According to PET-OMAD-S (machine-learned potential), HfRhPdAg in Pmmm has a θD from elastic constants of 332.0 K. According to PET-OMat-S (machine-learned potential), VCrN in P31m (SL with (m, n) = (1, 1)) has a θD from elastic constants of 681.5 K. At the GFN1-xTB (tight binding) level, InGaP2 in P3m1 (1 + 1 superlattice) shows a θD from elastic constants of 320.5 K. At the PET-OMat-S (machine-learned potential) level, HfTiNb4 in Amm2 (SL with (m, n) = (1, 1)) shows a θD from elastic constants of 189.6 K. At the HSE level, La2NiCuAs2 in P-6m2 shows a θD from elastic constants of 316.2 K. At the PET-OMAD-S (machine-learned potential) level, Ir2SiGeP2 in Pm (SL with (m, n) = (1, 1)) shows a θD from elastic constants of 438.6 K. According to PET-OMat-S (machine-learned potential), MoWCr2Ni2 in Imm2 (SL with (m, n) = (1, 1)) has a θD from elastic constants of 433.2 K. At the PET-OMat-S (machine-learned potential) level, CoAlGe in Pnma shows a θD from elastic constants of 445.0 K.